Simulation summary

With r2SCAN ΔSCF on r2SCAN+rVV10 geometries, we obtain for an N atom (in C11H24HfN3, which has no bond to the surface; bonded to 2 C and Hf; one of 2 alike) of reacted HfCp(NMe2)3 (turned into C11H24HfN3 (with H from the slab, with no bond to the surface)) on TiN(111) covered by 2/3 ML O + 1/3 ML OH, both on the N sites that continue the bulk lattice (adsorbate coverage of 0.62 per nm²) (remark: its lab check passed, but had no case like this; an idealized termination; other products may be lower) a N 1s core-level shift excluding final-state screening, relative to the same line of the substrate of 0.94 eV.
Calculations on outward diffusion of O at the N-terminated ε-TaN(10-11) surface (the most weakly bound atom of an adsorbed layer of 9.5 O atoms/nm² (8 per cell), with the others left on the surface, from its most stable site up to 2.15 Å deep to that on the surface) with RPBE on rescaled rev-vdW-DF2 geometries (remark: not checked against measurements; the layer reconstructs the surface, and other reconstructions may be lower; a whole plane shifted sideways, so it may depend on the slab's size; the highest saddle may be that of a move along the surface; the saddle leads to a state with a displaced host atom; not the effective barrier, as the route passes a lower minimum that would trap the atom) yield an energy of the saddle point relative to the starting site, without zero-point energy of 1.53 eV.
With r²SCAN, we obtain for interstitial hydrogen near the interface between Al₂O₃ and Ge(001) (2.2 Å into the Ge from interface 2, the lower (001) face of Ge against Al2O3, bonded to 1 O at charge +1, bonded to 1 Ge at charge -1) (remark: one site in one model; a metastable level in HSE06; the same calculation in HSE06 missed its lab check) a thermodynamic charge-state transition energy (0/-1) from the top of the germanium valence band of 0.16 eV.
With TASK, we obtain for Sn_Ga near the interface of an a-SiO₂ layer on a-InGaZnO₄ (model #2) (distance to interface 1 = 2.5 Å, in a-InGaZnO₄, O coordination number 4) (remark: one site in one model; shallow levels aren't counted; includes a wider rearrangement of the stack) a thermodynamically stable charge state for all Fermi levels in the gap of amorphous InGaZnO₄ of 1 e.
Calculations on an O atom (bonded to 2 In and 1 Ga; 3.16 Å from the defect) at interstitial H (charge +1; as a hydroxyl; nearest metals In at 2.5 Å, In at 2.6 Å, In at 2.8 Å, Ga at 2.9 Å and In at 3.0 Å) in non-crystalline In-Ga oxide of metal composition In:Ga = 2:1 with r²SCAN (remark: not checked against measurements; a learned potential made the glass; includes a lasting rearrangement of the glass; without the cell's charged background, about 0.2 eV higher per unit of positive charge; with the core hole its sign may differ) yield an O 1s BE shift (initial state only) vs. mean O BE of the defect-free film of -0.05 eV and an O 1s binding energy shift in the initial-state approximation, relative to the same atom without the defect of -0.04 eV.
Calculations on randomly placed Sn atoms on Si sites in cobalt disilicide (CoSi₂) in Fm3̄m, no. 225 (concentration 4% on the silicon sublattice, 2.9 per 100 sites overall, frozen ions, orientationally averaged) with LDA + Kubo-Greenwood on PBEsol geometries (remark: the extrapolation to zero broadening is over 20% unsure) yield a residual resistivity ρ_0 of 4.1 μΩ cm and a specific residual resistivity of the defects ρ_0/c of 1.4 μΩ cm per % of sites.
With rev-vdW-DF2, we obtain for NH₃ on ethylbenzene-modified Mo(321) (1.2 ethylbenzene molecules nm⁻²) (1.67 nm² cell, PhEt: ethylbenzene) (remark: this method missed its lab check on clean surfaces; the clean surface's cell may differ in width) a change in adsorption energy relative to the clean surface (positive = weaker binding) of 0.18 eV.
With PBEsol ΔSCF on r2SCAN geometries, we obtain for a pair made of substitutional P on the Si site and substitutional Ti on the Si site (P_Si–Ti_Si) in 4H-silicon carbide (4H polytype, charge +1, on the Si site with 4 C at 1.88 to 1.89 Å, atom: C with 1 P at 1.78 Å, 2 Si at 1.90 Å and 1 Ti at 2.05 Å, 1.8 Å from the defect) (remark: such values missed their lab check) a ΔE_B(C 1s) relative to the same site in the perfect lattice of 0.56 eV and a C 1s BE shift referenced to the mean over C sites in the pristine host of 0.53 eV.